Calculated properties

We ran DFT-r2SCAN on Ni2RhPtSi2 (space group No. 99) and found that its shear modulus is 82.3 GPa, its Young's modulus is 221 GPa, its Poisson ratio is 0.34, its density is 10.6 g/cm³, its hydrostatic bulk modulus is 234 GPa and its universal anisotropy index is 0.72.
When La2As4O9 (space group No. 2) is calculated with DFT-r2SCAN, the shear modulus is 21.9 GPa, the Young's modulus is 53.3 GPa, the Poisson ratio is 0.22, the density is 4.83 g/cm³, the hydrostatic bulk modulus is 23.5 GPa and the universal anisotropy index is 2.8.
We ran DFT-r2SCAN on NdNiP (space group No. 194) and found that its shear modulus is 58.0 GPa, its Young's modulus is 150 GPa, its Poisson ratio is 0.30, its density is 7.09 g/cm³, its hydrostatic bulk modulus is 120 GPa and its universal anisotropy index is 0.20.
We ran DFT-r2SCAN on MgPdIr2O6 (space group No. 65) and found that its shear modulus is 62.1 GPa, its Young's modulus is 170 GPa, its Poisson ratio is 0.36, its density is 9.09 g/cm³, its hydrostatic bulk modulus is 208 GPa and its universal anisotropy index is 2.7.
We ran DFT-r2SCAN on Y2RuAl4Ge2 (space group No. 139) and found that its shear modulus is 60.4 GPa, its Young's modulus is 149 GPa, its Poisson ratio is 0.24, its density is 5.11 g/cm³, its hydrostatic bulk modulus is 94.4 GPa and its universal anisotropy index is 0.02.
We ran DFT-r2SCAN on HfMn3Pt12 (space group No. 123) and found that its shear modulus is 94.2 GPa, its Young's modulus is 249 GPa, its Poisson ratio is 0.32, its density is 18.3 g/cm³, its hydrostatic bulk modulus is 231 GPa and its universal anisotropy index is 0.36.
When RuCuP (space group No. 31) is calculated with DFT-r2SCAN, the shear modulus is 63.8 GPa, the Young's modulus is 170 GPa, the Poisson ratio is 0.33, the density is 7.75 g/cm³, the hydrostatic bulk modulus is 161 GPa and the universal anisotropy index is 0.61.
We ran DFT-r2SCAN on MnAg2Au5 (space group No. 139) and found that its shear modulus is 29.3 GPa, its Young's modulus is 81.9 GPa, its Poisson ratio is 0.40, its density is 15.2 g/cm³, its hydrostatic bulk modulus is 133 GPa and its universal anisotropy index is 0.90.
We ran r2SCAN+rVV10 on Y4GeTe4 (space group C2/m) and found that its shear modulus is 31.8 GPa, its Young's modulus is 77.2 GPa, its Poisson ratio is 0.21, its density is 5.56 g/cm³, its hydrostatic bulk modulus is 44.8 GPa and its universal anisotropy index is 0.55.
When HfNbNiP (space group No. 11) is calculated with DFT-r2SCAN, the shear modulus is 108 GPa, the Young's modulus is 274 GPa, the Poisson ratio is 0.27, the density is 9.83 g/cm³, the hydrostatic bulk modulus is 197 GPa and the universal anisotropy index is 0.26.
When Ta2NbMoS8 (space group No. 25) is calculated with r2SCAN+rVV10, the shear modulus is 31.1 GPa, the Young's modulus is 78.4 GPa, the Poisson ratio is 0.26, the density is 5.77 g/cm³, the hydrostatic bulk modulus is 40.1 GPa and the universal anisotropy index is 8.0.
We ran DFT-r2SCAN on Sr3Pd2Zn2P4 (space group No. 164) and found that its shear modulus is 40.7 GPa, its Young's modulus is 104 GPa, its Poisson ratio is 0.27, its density is 5.16 g/cm³, its hydrostatic bulk modulus is 75.4 GPa and its universal anisotropy index is 0.19.